Computed values

We ran Stillinger-Weber (force field) on ordered Zn0.25Cd0.75S [P63mc] and found that its formation energy referenced to the P63mc phases of CdS and ZnS is 11.68 meV atom⁻¹.